At the G0W0@ωB97X-D3(BJ)//ωB97X-D3(BJ) level, gaseous NiCl2(SMe2) (name: dichloro(dimethyl sulfide)nickel) (remark: not checked against measurements) shows a binding energy of occupied level 1, counted from the highest, with levels of like energy grouped of 9.7 eV, a binding energy of occupied level 2, counted from the highest, with levels of like energy grouped of 10.1 eV, a binding energy of occupied level 3, counted from the highest, with levels of like energy grouped of 10.5 eV, a binding energy of occupied level 4, counted from the highest, with levels of like energy grouped of 10.8 eV, a binding energy of occupied level 5, counted from the highest, with levels of like energy grouped of 10.8 eV and a binding energy of occupied level 6, counted from the highest, with levels of like energy grouped of 11.1 eV. At the G0W0@ωB97X-D3(BJ)//ωB97X-D3(BJ) level, gaseous Rh(EtCp) (name: (ethylcyclopentadienyl)rhodium) (remark: not checked against measurements) shows a binding energy of occupied level 1, counted from the highest, with levels of like energy grouped of 6.5 eV, a binding energy of occupied level 2, counted from the highest, with levels of like energy grouped of 7.3 eV, a binding energy of occupied level 3, counted from the highest, with levels of like energy grouped of 7.9 eV, a binding energy of occupied level 4, counted from the highest, with levels of like energy grouped of 8.2 eV, a binding energy of occupied level 5, counted from the highest, with levels of like energy grouped of 8.5 eV and a binding energy of occupied level 6, counted from the highest, with levels of like energy grouped of 8.8 eV. At the G0W0@ωB97X-D3(BJ)//ωB97X-D3(BJ) level, gaseous Rh(NH2)2 (name: diamidorhodium) (remark: not checked against measurements) shows a binding energy of occupied level 1, counted from the highest, with levels of like energy grouped of 7.9 eV, a binding energy of occupied level 2, counted from the highest, with levels of like energy grouped of 8.0 eV, a binding energy of occupied level 3, counted from the highest, with levels of like energy grouped of 8.3 eV, a binding energy of occupied level 4, counted from the highest, with levels of like energy grouped of 8.6 eV, a binding energy of occupied level 5, counted from the highest, with levels of like energy grouped of 8.9 eV and a binding energy of occupied level 6, counted from the highest, with levels of like energy grouped of 9.1 eV. At the G0W0@ωB97X-D3(BJ)//ωB97X-D3(BJ) level, gaseous Pd(CO)3 (name: tricarbonylpalladium) (remark: not checked against measurements) shows a binding energy of occupied level 1, counted from the highest, with levels of like energy grouped of 9.1 eV, a binding energy of occupied level 2, counted from the highest, with levels of like energy grouped of 9.4 eV, a binding energy of occupied level 3, counted from the highest, with levels of like energy grouped of 10.1 eV, a binding energy of occupied level 4, counted from the highest, with levels of like energy grouped of 15.5 eV, a binding energy of occupied level 5, counted from the highest, with levels of like energy grouped of 16.3 eV and a binding energy of occupied level 6, counted from the highest, with levels of like energy grouped of 19.4 eV.